Within HSE06 hybrid DFT, a S atom occupying a N lattice site in aluminum nitride (μi = μi(pure element) for every species) (remark: not checked against measurements) is found to have a formation energy (EF = Eg/2) of 2.15 eV, a favored charge state for the Fermi level at the gap center of 1 e, a formation energy at the VBM for charge state +1 of -0.65 eV and a formation energy at the VBM for charge state 0 of 4.66 eV.